Simulation summary

formula	case	theory	remark	shortest nonbonded distance from adsorbate O to surface S [Å]	largest change in O-O bond length on adsorption [Å]
O2 adsorbed on zinc-blende ZnS(110) with a H2S layer of one per top Zn, 1/3 split into SH and H	non-dissociative adsorption, θ = 0.82 nm⁻²	r2SCAN+rVV10	at best metastable, as a reacted form is lower in r2SCAN+rVV10	3.27	0.002